Simulation summary

PBEsol ΔSCF on r²SCAN+rVV10 geometries run on bare W(110) surface, surface W atom (bonded to 10 W, and to Si of the adsorbate; level with the adsorbate-free surface's top heavy atom) beside reacted SiMe2(NMe2)2 (split into C5H15N2Si (on W) and CH3 (on W)), θ = 0.88 nm⁻² (remark: its lab check passed, but had no case like this; other products may be lower) finished: W 4f7/2 core-level binding energy relative to EF (calibrated against one experimental peak) = 30.96 eV, W 4f7/2 binding energy shift relative to the substrate peak = -0.43 eV